{"compound": "InAlO3", "space_group": "No. 194", "system": "carriers: holes, level: amset, length: 16, thickness: 5, oxide: 1, gates: 2, supply: 0.7, off: -8", "method": "r2SCAN", "pFET subthreshold swing [mV per decade]": 72, "p-channel DIBL coefficient [mV/V]": 61, "hole mobility along the channel [cm² V⁻¹ s⁻¹]": 24.7, "1/τ_POP of channel holes [per ps]": 54.6}
{"compound": "MgZrGa2", "space_group": "P4/mmm", "system": "(311) surface", "method": "r2SCAN", "E_surf [J/m²]": 1.32}
{"compound": "Sr4PtCu3", "space_group": "No. 25", "method": "r2SCAN", "spectral width of the hyperbolic region [eV]": 0.00, "CIELAB chroma": 11, "CIE 1976 lightness (L*)": 78, "CIELAB a*": -1, "b*": 11, "minimum ħω_p over polarizations [eV]": 2.37}
{"compound": "Hg2CdTe2Se", "space_group": "P3m1", "method": "r²SCANh", "computed band-gap energy [eV]": 0.25}
{"compound": "Ca7In3N2", "space_group": "No. 65", "method": "r2SCAN", "density [g/cm³]": 3.68, "E_hull (compound itself excluded from the hull) [meV per atom]": 19, "cohesion energy [eV per atom]": 3.40, "density of states at the Fermi level [per eV per atom]": 0.46}
{"compound": "Fe3Rh(211) surface", "space_group": "No. 123", "method": "r2SCAN", "electron work function [eV]": 4.32}
{"compound": "ordered Ba0.25Sr0.75ZrSe3(10-2) surface", "space_group": "No. 6", "method": "r2SCAN", "remark": "may be polar", "E_surf [J/m²]": 0.49}
{"compound": "NaCaAsO4", "space_group": "Pnma", "method": "HSE06", "computed band-gap energy [eV]": 5.71}
{"compound": "Y3Sb2Te", "space_group": "No. 139", "method": "PBEsol", "300 K resistivity of 8-nm-wide square nanowires calculated with spin-orbit interaction [μΩ cm]": 38.0}
{"compound": "calcium-ferrite-type CaGa2O4", "method": "r²SCAN+rVV10", "density [g/cm³]": 5.66, "E_hull (compound itself excluded from the hull) [meV per atom]": -27, "cohesion energy [eV per atom]": 5.31}
{"compound": "TaNb2B6", "space_group": "P6/mmm", "method": "G₀W₀@r²SCAN", "G0W0 quasiparticle lifetime of electrons 2 eV above the Fermi level [fs]": 7.4, "G0W0 electron inelastic scattering length at 2 eV [nm]": 5.5, "G0W0 electron inelastic scattering length at 5 eV [nm]": 1.4, "inelastic lifetime τ of 2 eV holes in the G0W0 approximation [fs]": 12.6, "inelastic mean free path (IMFP) of 2 eV holes from G₀W₀ [nm]": 10.4}
{"compound": "Y2CTe", "space_group": "P63/mmc", "method": "HSE06", "computed band-gap energy [eV]": 0.00}